| Formula | Space group | Theory | Result |
|---|---|---|---|
| monoclinic MgBrCl | P21/m | r2SCAN+rVV10 | field gradient Vzz (Mg) 0.195 ×10²¹ V/m²; field gradient's asymmetry (Mg) 0.15; quadrupole coupling size (Mg) 0.939 MHz; highest NQR line (Mg) 0.280 MHz; field gradient Vzz (Br) 2.50 ×10²¹ V/m²; field gradient's asymmetry (Br) 0.98 |
| CaTiF5 | C2/c | r2SCAN+U | mean Bader basin volume (Ca) 11.8 Å³; mean Bader basin volume (Ti) 8.3 Å³; mean Bader basin volume (F) 16.6 Å³ |
| monoclinic BaCa(CO3)2 | C2/c | r2SCAN with spin–orbit coupling | valence spin splitting 0.00 meV; valence spin splitting coefficient α 0.00 eV Å; conduction spin splitting 0.00 meV; conduction spin splitting coefficient α 0.00 eV Å |
| monoclinic Cs2CePuSe4 | P2/m | r2SCAN+rVV10 | electron density of states mass 11 m_e; effective density of conduction states at 300 K 9.7e+20 per cm³; distance to the next conduction band of its spin 0.02 eV; hole density of states mass 21 m_e; effective density of valence states at 300 K 2.4e+21 per cm³; distance to the next valence band of its spin 0.02 eV |